Computed values

The (100) surface of Mn3Co4Si (I4/mmm) was studied in r2SCAN, where its oxygen adsorption energy calculated with the r²SCAN functional equals -1.16 eV, its nitrogen adsorption energy calculated with the r²SCAN functional equals -1.38 eV and its r2SCAN-calculated ΔΔE_ads(N − O) equals -0.224 eV.

a (10-10)-oriented Mn<sub>12</sub>Ge<sub>5</sub> surface (R32) was studied in r2SCAN, where its oxygen adsorption energy calculated with the r²SCAN functional equals -1.52 eV, its nitrogen adsorption energy calculated with the r²SCAN functional equals -1.52 eV and its r2SCAN-calculated ΔΔE_ads(N − O) equals -0.001 eV.

The (3-2-12) surface of Mn4Co3 (R-3) was studied in r2SCAN, where its oxygen adsorption energy calculated with the r²SCAN functional equals -1.21 eV, its nitrogen adsorption energy calculated with the r²SCAN functional equals -1.11 eV and its r2SCAN-calculated ΔΔE_ads(N − O) equals 0.099 eV.

Within r2SCAN, the (110) surface of Fe8Ir (I4/mmm) is found to have an oxygen adsorption energy calculated with the r²SCAN functional of -1.255 eV.

a (107)-oriented Ga<sub>4</sub>Pt<sub>4</sub>Ac<sub>3</sub> surface (Immm) (slab: large) was studied in r2SCAN, where its oxygen adsorption energy calculated with the r²SCAN functional equals -2.09 eV.

Within r2SCAN, a (112)-oriented Al<sub>3</sub>MgCa surface (I-4m2) is found to have an oxygen adsorption energy calculated with the r²SCAN functional of -2.317 eV.

Within r2SCAN, a (110)-oriented FeMn<sub>2</sub>Si surface (F-43m) is found to have an oxygen adsorption energy calculated with the r²SCAN functional of -1.385 eV.

Within r2SCAN, a (10-14)-oriented AgSbTe<sub>2</sub> surface (R-3m) (slab: large) is found to have an oxygen adsorption energy calculated with the r²SCAN functional of 1.68 eV.

Within r2SCAN, a (001)-oriented Co<sub>4</sub>MgB<sub>4</sub> surface (P4<sub>2</sub>/nmc) is found to have an oxygen adsorption energy calculated with the r²SCAN functional of -0.931 eV.

Within r2SCAN, a (111)-oriented G-phase Ni<sub>16</sub>Mn<sub>6</sub>Si<sub>7</sub> surface (slab: large) is found to have an oxygen adsorption energy calculated with the r²SCAN functional of -1.47 eV.

Al<sub>3</sub>Pd<sub>3</sub>ZrY<sub>2</sub> (Amm2) was studied in r2SCAN, where its oxygen adsorption energy calculated with the r²SCAN functional equals -3.21 eV.

The (110) surface of Fe13Ir3 (P4/mmm) was studied in r2SCAN, where its oxygen adsorption energy calculated with the r²SCAN functional equals -1.319 eV.

a (110)-oriented GaCo<sub>4</sub>Mn<sub>3</sub> surface (Im-3m) (slab: large) was studied in r2SCAN, where its oxygen adsorption energy calculated with the r²SCAN functional equals -1.108 eV.

a (110)-oriented Ru<sub>2</sub>ScSb surface (Fm-3m) was studied in r2SCAN, where its oxygen adsorption energy calculated with the r²SCAN functional equals -0.862 eV.

The (110) surface of Fe11Co5 (P4/mmm) was studied in r2SCAN, where its oxygen adsorption energy calculated with the r²SCAN functional equals -1.25 eV, its nitrogen adsorption energy calculated with the r²SCAN functional equals -1.12 eV and its r2SCAN-calculated ΔΔE_ads(N − O) equals 0.126 eV.

a (001)-oriented Ni<sub>3</sub>Fe<sub>13</sub> surface (Amm2) was studied in r2SCAN, where its oxygen adsorption energy calculated with the r²SCAN functional equals -1.215 eV.

a (110)-oriented MnZrHf<sub>4</sub>Sb<sub>2</sub> surface (I4/mcm) (slab: large) was studied in r2SCAN, where its oxygen adsorption energy calculated with the r²SCAN functional equals -3.44 eV.

a (110)-oriented PbAl<sub>12</sub> surface (I4/mmm) was studied in r2SCAN, where its oxygen adsorption energy calculated with the r²SCAN functional equals -1.877 eV.

Within r2SCAN, a (10-14)-oriented ordered Hf<sub>0.5</sub>Ti<sub>0.5</sub>N surface (R-3m) is found to have an oxygen adsorption energy calculated with the r²SCAN functional of -1.287 eV.

Ta<sub>3</sub>GeC<sub>2</sub> (P6<sub>3</sub>/mmc) was studied in r2SCAN (remark: −3.30 eV on another face), where its oxygen adsorption energy calculated with the r²SCAN functional equals -2.356 eV.

a (11-2)-oriented Ni<sub>3</sub>Fe<sub>7</sub> surface (C2/m) was studied in r2SCAN, where its oxygen adsorption energy calculated with the r²SCAN functional equals -0.90 eV.

Within r2SCAN, a (110)-oriented AlFe<sub>8</sub> surface (I4/mmm) (slab: large) is found to have an oxygen adsorption energy calculated with the r²SCAN functional of -1.22 eV, an E<sub>ads</sub> of OH (r2SCAN) of -1.37 eV and a r²SCAN adsorption energy difference ΔE_O − ΔE_OH of 0.15 eV.

a (110)-oriented Al<sub>12</sub>Na surface (I4/mmm) was studied in r2SCAN, where its oxygen adsorption energy calculated with the r²SCAN functional equals -1.90 eV.

Pt<sub>3</sub>Rh<sub>7</sub> (C2/m) was studied in r2SCAN, where its oxygen adsorption energy calculated with the r²SCAN functional equals 0.12 eV, its E<sub>ads</sub> of CO (r2SCAN) equals -2.18 eV and its r²SCAN adsorption energy difference ΔE_O − ΔE_CO equals 2.303 eV.

Within r2SCAN, a (110)-oriented NiMn<sub>2</sub> surface (Immm) (slab: large) is found to have an oxygen adsorption energy calculated with the r²SCAN functional of -0.90 eV.

a (014)-oriented ordered TiGe<sub>0.25</sub>Si<sub>0.75</sub> surface (P2<sub>1</sub>/m) was studied in r2SCAN, where its oxygen adsorption energy calculated with the r²SCAN functional equals -1.586 eV.

Within r2SCAN, Zr6ZnGa (Pm-3) (remark: −4.14 eV on another face) is found to have an oxygen adsorption energy calculated with the r²SCAN functional of -3.70 eV.

a (10-14)-oriented TaScC<sub>2</sub> surface (R-3m) (slab: large) was studied in r2SCAN, where its oxygen adsorption energy calculated with the r²SCAN functional equals -0.416 eV.

Ru2Pt (I4/mmm) was studied in r2SCAN, where its oxygen adsorption energy calculated with the r²SCAN functional equals -0.58 eV, its E<sub>ads</sub> of CO (r2SCAN) equals -2.26 eV and its r²SCAN adsorption energy difference ΔE_O − ΔE_CO equals 1.683 eV.

a (121)-oriented Al<sub>4</sub>Si surface (I4/m) was studied in r2SCAN, where its oxygen adsorption energy calculated with the r²SCAN functional equals -2.025 eV.

a (001)-oriented Mo<sub>3</sub>ZrB<sub>2</sub>C<sub>2</sub> surface (Amm2) was studied in r2SCAN, where its oxygen adsorption energy calculated with the r²SCAN functional equals 0.01 eV, its nitrogen adsorption energy calculated with the r²SCAN functional equals -0.72 eV and its r2SCAN-calculated ΔΔE_ads(N − O) equals -0.735 eV.

a (001)-oriented Pd<sub>3</sub>Sb<sub>2</sub>S<sub>2</sub> surface (C2/m) was studied in r2SCAN, where its oxygen adsorption energy calculated with the r²SCAN functional equals 1.19 eV, its E<sub>ads</sub> of CO (r2SCAN) equals -0.37 eV and its r²SCAN adsorption energy difference ΔE_O − ΔE_CO equals 1.558 eV.